Relaxed structures from a DFT study of Si2H6 adsorbed on fluorinated bixbyite Y2O3(111), with 3.1 bridging F per nm²

They can include metastable forms and reference structures, such as a clean host or a free molecule. Learned potentials proposed many of the starting structures, and made any amorphous part.

A slab (F12H6O66Si2Y48), relaxed in r2SCAN+rVV10 with the first 43 atoms held:
134
Lattice="14.9658 0 0 -7.4829 12.9608 0 0 0 30" pbc="T T F"
F 4.047 0.017 5.001
F 12.923 3.493 5
F 5.474 9.456 5.006
F 0.049 6.609 5.212
F -1.782 9.61 5.212
F 1.732 9.696 5.212
O 3.622 6.319 5.573
O -3.82 6.661 5.574
O 0.197 12.935 5.573
O 10.936 0.109 5.799
O 9.258 3.16 5.781
O 2.113 3.43 5.799
O 5.593 3.358 5.781
O 7.597 6.435 5.781
O 9.4 9.412 5.8
Y -1.974 5.538 6.064
Y 3.67 8.479 6.064
Y -1.698 11.896 6.064
Y 3.773 2.04 6.223
Y 7.346 2.067 6.154
Y 11.31 2.242 6.223
Y 9.499 5.325 6.154
Y 5.602 5.561 6.154
Y 7.366 8.671 6.223
Y 0 8.637 6.348
Y 1.764 5.469 6.401
Y -3.626 8.694 6.401
Y 1.86 11.75 6.401
Y 0.272 2.369 6.498
Y -5.563 11.536 6.499
Y 5.291 12.004 6.497
O 1.866 0.789 6.745
O 13.347 1.215 6.743
O 7.237 10.947 6.746
O 5.519 0.789 7.097
O 11.52 4.381 7.097
O -0.263 4.499 7.071
O 5.409 7.783 7.095
O 3.713 10.479 7.072
O -3.451 10.934 7.072
O -1.658 7.551 7.281
O 1.77 7.746 7.28
O -0.112 10.617 7.281
O 7.586 2.324 8.309
O 5.71 5.234 8.308
O 9.173 5.413 8.315
O 11.029 1.947 8.465
O 3.654 2.431 8.463
O 7.769 8.58 8.467
O 2.044 5.15 8.616
O -4.04 8.605 8.621
O 1.991 12.149 8.612
O 0.249 2.139 8.714
O -5.748 11.673 8.71
O 5.495 12.102 8.71
Y 2.12 0.934 9.093
Y 13.097 1.361 9.09
Y 7.235 10.662 9.089
Y 5.634 1.347 9.193
Y 10.985 4.203 9.196
Y 5.836 7.408 9.188
Y 0.008 4.319 9.291
Y -3.74 10.793 9.29
Y 3.725 10.796 9.28
Y 7.486 4.324 9.381
Y 9.139 1.214 9.462
Y 3.977 4.429 9.474
Y 1.876 7.286 9.508
Y 9.333 7.304 9.493
Y -2.1 7.686 9.5
Y 0.222 10.925 9.508
O -0.226 6.477 9.884
O 1.971 9.514 9.877
O -1.76 9.898 9.883
O 4.033 0.016 9.988
O 12.936 3.478 9.987
O 5.479 9.466 9.968
O 7.199 0.04 10.164
O 11.312 6.214 10.208
O 3.933 6.693 10.17
O 5.783 3.235 10.392
O 9.281 3.402 10.414
O 7.402 6.348 10.401
O 13.205 0.858 11.311
O 1.654 1.103 11.326
O 7.625 10.997 11.312
O 0.271 4.112 11.502
O -4.073 10.666 11.487
O 3.762 11.128 11.483
O 9.549 0.799 11.561
O 3.437 4.274 11.571
O 9.47 7.816 11.626
O 1.629 7.464 11.827
O -1.818 7.796 11.829
O 0.18 10.612 11.828
Y -0.188 6.222 12.126
Y 2.168 9.649 12.12
Y -1.995 10.013 12.131
Y -1.759 3.149 12.191
Y 5.598 9.886 12.162
Y -3.868 12.908 12.192
Y 0.01 0.001 12.25
Y 3.637 6.43 12.394
Y -3.656 6.669 12.406
Y 0.075 12.853 12.39
Y 11.336 0.108 12.544
Y 9.353 2.882 12.549
Y 1.957 3.088 12.549
Y 5.461 3.328 12.561
Y 7.573 6.682 12.581
Y 9.184 9.735 12.559
O 7.314 2.103 12.818
O -2.084 5.198 12.815
O 4.013 8.568 12.796
O -1.959 12.131 12.816
O 5.691 5.536 12.854
O 3.804 1.97 13.05
O 11.391 2.247 13.026
O 9.391 5.174 13.004
O 7.247 8.751 12.999
F -0.055 2.03 13.393
F 5.751 11.896 13.389
F -5.691 11.989 13.401
F 1.828 5.232 13.525
F -3.766 8.826 13.487
F 2.033 11.913 13.521
H 8.845 6.809 14.503
H 9.315 3.594 14.729
Si 9.123 5.185 14.692
H 6.251 3.717 15.091
H 10.239 5.454 15.647
Si 7.028 4.813 15.759
H 6.107 5.97 15.924
H 7.337 4.271 17.114

A slab (F12H6O66Si2Y48), relaxed in r2SCAN+rVV10 with the first 43 atoms held:
134
Lattice="14.9658 0 0 -7.4829 12.9608 0 0 0 30" pbc="T T F"
F 4.047 0.017 5.001
F 12.923 3.493 5
F 5.474 9.456 5.006
F 0.049 6.609 5.212
F -1.782 9.61 5.212
F 1.732 9.696 5.212
O 3.622 6.319 5.573
O -3.82 6.661 5.574
O 0.197 12.935 5.573
O 10.936 0.109 5.799
O 9.258 3.16 5.781
O 2.113 3.43 5.799
O 5.593 3.358 5.781
O 7.597 6.435 5.781
O 9.4 9.412 5.8
Y -1.974 5.538 6.064
Y 3.67 8.479 6.064
Y -1.698 11.896 6.064
Y 3.773 2.04 6.223
Y 7.346 2.067 6.154
Y 11.31 2.242 6.223
Y 9.499 5.325 6.154
Y 5.602 5.561 6.154
Y 7.366 8.671 6.223
Y 0 8.637 6.348
Y 1.764 5.469 6.401
Y -3.626 8.694 6.401
Y 1.86 11.75 6.401
Y 0.272 2.369 6.498
Y -5.563 11.536 6.499
Y 5.291 12.004 6.497
O 1.866 0.789 6.745
O 13.347 1.215 6.743
O 7.237 10.947 6.746
O 5.519 0.789 7.097
O 11.52 4.381 7.097
O -0.263 4.499 7.071
O 5.409 7.783 7.095
O 3.713 10.479 7.072
O -3.451 10.934 7.072
O -1.658 7.551 7.281
O 1.77 7.746 7.28
O -0.112 10.617 7.281
O 7.581 2.312 8.301
O 5.698 5.232 8.298
O 9.161 5.399 8.295
O 11.038 1.943 8.459
O 3.65 2.419 8.462
O 7.755 8.582 8.457
O 2.037 5.153 8.616
O -4.046 8.619 8.615
O 1.996 12.15 8.619
O 0.255 2.14 8.721
O -5.743 11.666 8.722
O 5.498 12.101 8.717
Y 2.118 0.93 9.092
Y 13.098 1.363 9.091
Y 7.232 10.655 9.095
Y 5.635 1.336 9.193
Y 10.99 4.205 9.185
Y 5.82 7.409 9.186
Y 0.009 4.326 9.302
Y 7.482 4.317 9.346
Y -3.732 10.784 9.308
Y 3.73 10.796 9.302
Y 9.147 1.227 9.455
Y 3.969 4.427 9.455
Y 1.87 7.288 9.517
Y 9.323 7.302 9.451
Y -2.123 7.677 9.493
Y 0.232 10.947 9.517
O -0.236 6.486 9.883
O 1.97 9.516 9.9
O -1.738 9.901 9.876
O 4.03 0.009 10.018
O 12.944 3.48 9.991
O 5.48 9.46 9.989
O 7.206 0.069 10.196
O 11.291 6.202 10.159
O 3.926 6.686 10.171
O 5.785 3.229 10.365
O 9.28 3.397 10.372
O 7.378 6.33 10.372
O 13.191 0.876 11.32
O 1.657 1.079 11.338
O 7.612 10.98 11.322
O 0.281 4.148 11.528
O 3.444 4.254 11.546
O 9.441 7.853 11.537
O -4 10.658 11.548
O 3.77 11.126 11.514
O 9.576 0.85 11.551
O 1.623 7.45 11.842
O -1.884 7.797 11.777
O 0.201 10.683 11.833
Y -0.249 6.275 12.124
Y 2.169 9.639 12.145
Y -1.92 9.95 12.126
Y -1.751 3.169 12.199
Y 5.619 9.85 12.196
Y -3.94 12.907 12.201
Y 7.469 12.953 12.254
Y 3.64 6.409 12.404
Y -3.771 6.591 12.393
Y 0.208 12.945 12.419
Y 11.338 0.149 12.547
Y 9.38 3.085 12.523
Y 5.464 3.323 12.513
Y 7.62 6.577 12.523
Y 1.966 3.103 12.559
Y 9.183 9.708 12.555
O 7.379 2.21 12.838
O -2.097 5.206 12.801
O 4.013 8.55 12.803
O 9.378 5.284 12.881
O 5.697 5.492 12.877
O -1.936 12.17 12.932
O 3.821 1.952 13.033
O 11.37 2.311 13.05
O 7.285 8.681 13.055
F -0.052 2.029 13.387
F 5.752 11.894 13.396
F -5.735 11.983 13.385
F 2.069 11.997 13.535
F 1.977 5.174 13.59
F -3.957 8.65 13.555
H -0.742 8.816 14.066
H 6.866 0.028 14.694
Si -1.823 12.044 14.711
H -3.3 12.351 14.851
Si -0.996 9.875 15.157
H 0.382 10.112 15.667
H -1.799 9.144 16.165
H -1.663 11.951 16.261

A slab (F12H6O66Si2Y48), relaxed in r2SCAN+rVV10 with the first 43 atoms held:
134
Lattice="14.9658 0 0 -7.4829 12.9608 0 0 0 30" pbc="T T F"
F 4.047 0.017 5.001
F 12.923 3.493 5
F 5.474 9.456 5.006
F 0.049 6.609 5.212
F -1.782 9.61 5.212
F 1.732 9.696 5.212
O 3.622 6.319 5.573
O -3.82 6.661 5.574
O 0.197 12.935 5.573
O 10.936 0.109 5.799
O 9.258 3.16 5.781
O 2.113 3.43 5.799
O 5.593 3.358 5.781
O 7.597 6.435 5.781
O 9.4 9.412 5.8
Y -1.974 5.538 6.064
Y 3.67 8.479 6.064
Y -1.698 11.896 6.064
Y 3.773 2.04 6.223
Y 7.346 2.067 6.154
Y 11.31 2.242 6.223
Y 9.499 5.325 6.154
Y 5.602 5.561 6.154
Y 7.366 8.671 6.223
Y 0 8.637 6.348
Y 1.764 5.469 6.401
Y -3.626 8.694 6.401
Y 1.86 11.75 6.401
Y 0.272 2.369 6.498
Y -5.563 11.536 6.499
Y 5.291 12.004 6.497
O 1.866 0.789 6.745
O 13.347 1.215 6.743
O 7.237 10.947 6.746
O 5.519 0.789 7.097
O 11.52 4.381 7.097
O -0.263 4.499 7.071
O 5.409 7.783 7.095
O 3.713 10.479 7.072
O -3.451 10.934 7.072
O -1.658 7.551 7.281
O 1.77 7.746 7.28
O -0.112 10.617 7.281
O 7.589 2.321 8.307
O 5.714 5.238 8.306
O 9.17 5.42 8.317
O 11.028 1.947 8.466
O 3.652 2.431 8.457
O 7.773 8.575 8.474
O 2.044 5.151 8.613
O -4.041 8.608 8.623
O 1.996 12.146 8.615
O 0.248 2.14 8.713
O -5.751 11.674 8.71
O 5.498 12.1 8.712
Y 2.118 0.935 9.09
Y 13.095 1.362 9.091
Y 7.238 10.658 9.09
Y 5.635 1.34 9.188
Y 10.986 4.212 9.202
Y 5.843 7.408 9.187
Y 0.004 4.32 9.291
Y -3.735 10.797 9.283
Y 3.731 10.795 9.286
Y 7.488 4.32 9.367
Y 9.141 1.213 9.461
Y 3.976 4.429 9.461
Y 1.882 7.284 9.508
Y 9.351 7.301 9.511
Y -2.098 7.683 9.505
Y 0.225 10.92 9.509
O -0.219 6.48 9.883
O 1.978 9.511 9.881
O -1.759 9.903 9.879
O 4.03 0.025 9.984
O 12.935 3.476 9.987
O 5.483 9.46 9.976
O 7.199 0.036 10.16
O 11.319 6.218 10.199
O 3.942 6.687 10.171
O 5.781 3.234 10.373
O 9.271 3.405 10.414
O 7.4 6.339 10.423
O 13.192 0.859 11.315
O 1.644 1.099 11.322
O 7.619 10.984 11.32
O 0.27 4.11 11.499
O -4.088 10.683 11.464
O 3.773 11.12 11.495
O 9.541 0.801 11.563
O 3.435 4.264 11.558
O 9.484 7.804 11.653
O 1.646 7.456 11.827
O -1.79 7.81 11.836
O 0.188 10.612 11.831
Y -0.182 6.224 12.125
Y 2.176 9.643 12.123
Y -2.001 10.024 12.128
Y 0 0 12.25
Y -1.77 3.157 12.194
Y 5.613 9.866 12.174
Y -3.879 12.907 12.185
Y 3.644 6.419 12.393
Y 0.073 12.847 12.388
Y 11.329 0.113 12.546
Y 1.947 3.085 12.544
Y 5.441 3.309 12.524
Y -3.63 6.706 12.463
Y 9.191 9.744 12.546
Y 9.319 2.887 12.55
Y 7.591 6.624 12.578
O 7.286 2.094 12.817
O -2.065 5.203 12.81
O 4.024 8.553 12.802
O -1.965 12.139 12.805
O 5.705 5.492 12.877
O 11.366 2.263 13.029
O 9.415 5.187 13.013
O 7.273 8.703 13.015
O 3.789 1.967 13.053
F -0.063 2.027 13.39
F 5.751 11.889 13.392
F -5.7 11.99 13.4
F 1.847 5.223 13.525
F -3.722 8.946 13.457
F 2.035 11.92 13.526
H 10.348 6.622 14.54
H 9.088 3.635 14.705
Si 9.69 5.121 14.711
H 7.145 6.902 15.171
H 10.901 4.685 15.472
Si 8.021 6.065 16.062
H 7.103 5.116 16.745
H 8.584 7.021 17.052

A slab (F12H6O66Si2Y48), relaxed in r2SCAN+rVV10 with the first 43 atoms held:
134
Lattice="14.9658 0 0 -7.4829 12.9608 0 0 0 30" pbc="T T F"
F 4.047 0.017 5.001
F 12.923 3.493 5
F 5.474 9.456 5.006
F 0.049 6.609 5.212
F -1.782 9.61 5.212
F 1.732 9.696 5.212
O 3.622 6.319 5.573
O -3.82 6.661 5.574
O 0.197 12.935 5.573
O 10.936 0.109 5.799
O 9.258 3.16 5.781
O 2.113 3.43 5.799
O 5.593 3.358 5.781
O 7.597 6.435 5.781
O 9.4 9.412 5.8
Y -1.974 5.538 6.064
Y 3.67 8.479 6.064
Y -1.698 11.896 6.064
Y 3.773 2.04 6.223
Y 7.346 2.067 6.154
Y 11.31 2.242 6.223
Y 9.499 5.325 6.154
Y 5.602 5.561 6.154
Y 7.366 8.671 6.223
Y 0 8.637 6.348
Y 1.764 5.469 6.401
Y -3.626 8.694 6.401
Y 1.86 11.75 6.401
Y 0.272 2.369 6.498
Y -5.563 11.536 6.499
Y 5.291 12.004 6.497
O 1.866 0.789 6.745
O 13.347 1.215 6.743
O 7.237 10.947 6.746
O 5.519 0.789 7.097
O 11.52 4.381 7.097
O -0.263 4.499 7.071
O 5.409 7.783 7.095
O 3.713 10.479 7.072
O -3.451 10.934 7.072
O -1.658 7.551 7.281
O 1.77 7.746 7.28
O -0.112 10.617 7.281
O 7.577 2.324 8.297
O 5.696 5.235 8.3
O 9.166 5.41 8.299
O 11.038 1.949 8.456
O 3.65 2.423 8.461
O 7.756 8.585 8.461
O 2.039 5.146 8.614
O -4.034 8.619 8.62
O 2.004 12.148 8.616
O 0.248 2.139 8.716
O -5.749 11.666 8.72
O 5.497 12.1 8.72
Y 2.118 0.931 9.095
Y 13.094 1.363 9.096
Y 7.233 10.658 9.096
Y 5.635 1.335 9.188
Y 10.989 4.213 9.187
Y 5.821 7.411 9.188
Y -0.001 4.319 9.294
Y 7.481 4.322 9.347
Y -3.736 10.791 9.302
Y 3.73 10.805 9.304
Y 9.146 1.231 9.447
Y 3.972 4.421 9.459
Y 1.875 7.271 9.502
Y 9.332 7.309 9.457
Y -2.106 7.695 9.517
Y 0.245 10.948 9.51
O -0.236 6.482 9.887
O 1.977 9.499 9.868
O -1.733 9.923 9.89
O 4.03 0.01 9.994
O 12.934 3.479 9.988
O 5.473 9.465 10.002
O 7.212 0.062 10.166
O 11.313 6.216 10.174
O 3.932 6.681 10.174
O 5.786 3.225 10.373
O 9.275 3.408 10.37
O 7.381 6.336 10.372
O 13.19 0.878 11.326
O 1.65 1.094 11.324
O 7.605 10.979 11.328
O 9.567 0.863 11.525
O 0.266 4.117 11.504
O 9.446 7.849 11.546
O -4.024 10.646 11.526
O 3.736 11.115 11.548
O 3.438 4.252 11.556
O 1.643 7.427 11.824
O -1.835 7.829 11.851
O 0.248 10.66 11.853
Y -0.226 6.235 12.123
Y 2.172 9.581 12.101
Y -1.923 10.043 12.116
Y -1.761 3.157 12.194
Y 5.625 9.865 12.202
Y -3.861 12.896 12.201
Y 7.481 12.959 12.251
Y 3.642 6.378 12.404
Y -3.753 6.602 12.405
Y 0.12 12.938 12.409
Y 1.95 3.075 12.542
Y 9.366 3.075 12.521
Y 5.457 3.312 12.524
Y 7.629 6.575 12.521
Y 11.292 0.163 12.563
Y 9.182 9.713 12.551
O -2.087 5.201 12.805
O -1.921 12.173 12.806
O 7.364 2.204 12.88
O 9.389 5.285 12.886
O 5.705 5.48 12.876
O 4.039 8.525 12.851
O 3.802 1.963 13.059
O 11.357 2.32 13.056
O 7.28 8.684 13.06
F -0.056 2.025 13.399
F 5.763 11.905 13.393
F -5.696 11.989 13.395
F 1.849 5.187 13.536
F -3.985 8.661 13.592
F 1.973 12.269 13.669
H 1.909 9.364 14.594
H 3.939 10.667 14.81
H 3.667 6.514 14.987
H 5.736 7.783 15.245
Si 3.126 9.6 15.442
Si 4.341 7.628 15.713
H 2.579 10.142 16.715
H 4.354 7.206 17.141

A slab (F12H6O66Si2Y48), relaxed in r2SCAN+rVV10 with the first 43 atoms held:
134
Lattice="14.9658 0 0 -7.4829 12.9608 0 0 0 30" pbc="T T F"
F 4.047 0.017 5.001
F 12.923 3.493 5
F 5.474 9.456 5.006
F 0.049 6.609 5.212
F -1.782 9.61 5.212
F 1.732 9.696 5.212
O 3.622 6.319 5.573
O -3.82 6.661 5.574
O 0.197 12.935 5.573
O 10.936 0.109 5.799
O 9.258 3.16 5.781
O 2.113 3.43 5.799
O 5.593 3.358 5.781
O 7.597 6.435 5.781
O 9.4 9.412 5.8
Y -1.974 5.538 6.064
Y 3.67 8.479 6.064
Y -1.698 11.896 6.064
Y 3.773 2.04 6.223
Y 7.346 2.067 6.154
Y 11.31 2.242 6.223
Y 9.499 5.325 6.154
Y 5.602 5.561 6.154
Y 7.366 8.671 6.223
Y 0 8.637 6.348
Y 1.764 5.469 6.401
Y -3.626 8.694 6.401
Y 1.86 11.75 6.401
Y 0.272 2.369 6.498
Y -5.563 11.536 6.499
Y 5.291 12.004 6.497
O 1.866 0.789 6.745
O 13.347 1.215 6.743
O 7.237 10.947 6.746
O 5.519 0.789 7.097
O 11.52 4.381 7.097
O -0.263 4.499 7.071
O 5.409 7.783 7.095
O 3.713 10.479 7.072
O -3.451 10.934 7.072
O -1.658 7.551 7.281
O 1.77 7.746 7.28
O -0.112 10.617 7.281
O 7.572 2.326 8.298
O 5.678 5.232 8.316
O 9.151 5.411 8.303
O 11.046 1.952 8.457
O 3.655 2.433 8.473
O 7.745 8.572 8.47
O 2.06 5.164 8.634
O -4.045 8.613 8.615
O 2.009 12.149 8.616
O 0.252 2.152 8.722
O -5.754 11.66 8.728
O 5.491 12.09 8.73
Y 2.112 0.934 9.091
Y 13.102 1.364 9.093
Y 7.238 10.662 9.08
Y 5.63 1.327 9.183
Y 10.999 4.212 9.187
Y 5.821 7.406 9.186
Y 0.006 4.346 9.314
Y 7.484 4.306 9.343
Y -3.727 10.775 9.309
Y 3.709 10.794 9.313
Y 9.151 1.23 9.44
Y 9.344 7.307 9.441
Y 3.975 4.417 9.485
Y 1.877 7.299 9.492
Y -2.102 7.693 9.508
Y 0.22 10.961 9.48
O -0.211 6.522 9.908
O 1.949 9.517 9.897
O -1.733 9.916 9.889
O 12.946 3.484 9.996
O 5.475 9.452 10.018
O -3.459 12.956 9.983
O 7.217 0.089 10.154
O 11.296 6.213 10.162
O 3.956 6.684 10.26
O 5.788 3.219 10.404
O 9.276 3.402 10.367
O 7.341 6.301 10.42
O 13.199 0.875 11.325
O 1.653 1.09 11.325
O 7.568 10.978 11.346
O 9.58 0.862 11.523
O 0.299 4.158 11.526
O 9.425 7.835 11.547
O 3.526 4.272 11.646
O -4.015 10.611 11.55
O 3.749 11.032 11.597
O 1.709 7.439 11.802
O -1.903 7.822 11.795
O 0.234 10.727 11.764
Y -1.74 3.179 12.195
Y -0.253 6.332 12.193
Y 2.031 9.654 12.162
Y 5.702 9.927 12.154
Y -1.864 10.021 12.162
Y -3.862 12.846 12.181
Y 0.004 0.02 12.261
Y 3.474 6.34 12.415
Y -3.724 6.6 12.409
Y 0.126 12.929 12.392
Y 11.311 0.154 12.541
Y 1.944 3.063 12.539
Y 9.394 3.059 12.511
Y 5.449 3.155 12.541
Y 7.773 6.625 12.494
Y 9.206 9.717 12.574
O -2.076 5.211 12.795
O -1.912 12.19 12.772
O 7.385 2.191 12.892
O 9.424 5.268 12.872
O 3.8 1.913 13.045
O 7.257 8.672 13.04
O 11.379 2.306 13.05
O 4.003 8.536 13.197
O 5.699 5.465 13.259
F -0.034 2.037 13.395
F 5.761 11.916 13.384
F -5.706 11.967 13.387
F 1.878 5.18 13.553
F -4.092 8.589 13.63
F 1.997 12.119 13.558
Si 3.936 8.983 14.796
Si 5.968 5.321 14.89
H 2.787 9.922 14.959
H 5.214 9.708 15.073
H 6.063 3.858 15.19
H 7.289 5.97 15.168
H 4.903 5.92 15.719
H 3.758 7.84 15.715

A slab (F12H6O66Si2Y48), relaxed in r2SCAN+rVV10 with the first 43 atoms held:
134
Lattice="14.9658 0 0 -7.4829 12.9608 0 0 0 30" pbc="T T F"
F 4.047 0.017 5.001
F 12.923 3.493 5
F 5.474 9.456 5.006
F 0.049 6.609 5.212
F -1.782 9.61 5.212
F 1.732 9.696 5.212
O 3.622 6.319 5.573
O -3.82 6.661 5.574
O 0.197 12.935 5.573
O 10.936 0.109 5.799
O 9.258 3.16 5.781
O 2.113 3.43 5.799
O 5.593 3.358 5.781
O 7.597 6.435 5.781
O 9.4 9.412 5.8
Y -1.974 5.538 6.064
Y 3.67 8.479 6.064
Y -1.698 11.896 6.064
Y 3.773 2.04 6.223
Y 7.346 2.067 6.154
Y 11.31 2.242 6.223
Y 9.499 5.325 6.154
Y 5.602 5.561 6.154
Y 7.366 8.671 6.223
Y 0 8.637 6.348
Y 1.764 5.469 6.401
Y -3.626 8.694 6.401
Y 1.86 11.75 6.401
Y 0.272 2.369 6.498
Y -5.563 11.536 6.499
Y 5.291 12.004 6.497
O 1.866 0.789 6.745
O 13.347 1.215 6.743
O 7.237 10.947 6.746
O 5.519 0.789 7.097
O 11.52 4.381 7.097
O -0.263 4.499 7.071
O 5.409 7.783 7.095
O 3.713 10.479 7.072
O -3.451 10.934 7.072
O -1.658 7.551 7.281
O 1.77 7.746 7.28
O -0.112 10.617 7.281
O 7.57 2.332 8.296
O 5.685 5.229 8.31
O 9.152 5.4 8.298
O 11.043 1.947 8.453
O 3.647 2.432 8.469
O 7.751 8.58 8.461
O 2.053 5.159 8.628
O -4.043 8.617 8.613
O 2.01 12.154 8.61
O 0.251 2.15 8.718
O -5.753 11.66 8.724
O 5.491 12.092 8.723
Y 2.113 0.93 9.092
Y 13.099 1.366 9.095
Y 7.235 10.659 9.075
Y 5.628 1.339 9.186
Y 10.989 4.21 9.185
Y 5.83 7.396 9.189
Y 0.001 4.346 9.314
Y -3.725 10.775 9.313
Y 3.708 10.797 9.309
Y 9.146 1.235 9.441
Y 7.479 4.312 9.363
Y 9.34 7.3 9.444
Y 3.974 4.421 9.485
Y 1.883 7.296 9.507
Y -2.103 7.692 9.514
Y 0.223 10.965 9.481
O -0.208 6.516 9.911
O 1.951 9.521 9.889
O -1.73 9.916 9.883
O 4.022 0 9.986
O 12.937 3.48 9.991
O 5.472 9.45 10.004
O 7.213 0.094 10.146
O 11.3 6.208 10.153
O 3.955 6.682 10.231
O 5.775 3.221 10.402
O 9.275 3.394 10.368
O 7.378 6.323 10.391
O 13.19 0.863 11.324
O 1.636 1.092 11.321
O 7.57 10.986 11.328
O 9.584 0.85 11.521
O 0.28 4.129 11.513
O 9.442 7.848 11.539
O -4.015 10.615 11.547
O 3.453 4.257 11.614
O 3.753 11.049 11.571
O 0.232 10.733 11.746
O 1.716 7.462 11.801
O -1.898 7.819 11.788
Y 5.692 9.921 12.137
Y -1.749 3.178 12.194
Y -0.232 6.324 12.196
Y 2.038 9.668 12.165
Y -1.855 10.017 12.163
Y -3.862 12.852 12.187
Y -0.003 0.012 12.26
Y 3.496 6.314 12.423
Y -3.726 6.6 12.402
Y 0.121 12.932 12.385
Y 11.306 0.145 12.549
Y 9.388 3.06 12.518
Y 7.752 6.61 12.517
Y 1.924 3.057 12.552
Y 5.452 3.201 12.567
Y 9.207 9.71 12.572
O -2.067 5.212 12.797
O 9.44 5.261 12.843
O -1.914 12.185 12.772
O 7.38 2.185 12.864
O 5.731 5.504 12.885
O 3.787 1.919 13.03
O 7.26 8.692 13.012
O 11.373 2.297 13.052
O 4.013 8.572 13.181
F -0.055 2.025 13.405
F 5.761 11.885 13.392
F -5.708 11.972 13.385
F 1.774 5.207 13.506
F 1.994 12.074 13.537
F -4.086 8.591 13.633
Si 5.629 5.546 14.667
H 5.715 4.03 14.838
H 7.052 6.073 14.826
Si 3.938 8.68 14.842
H 3.292 10 15.124
H 3.088 7.615 15.423
H 5.303 8.665 15.424
H 5.169 5.865 16.084
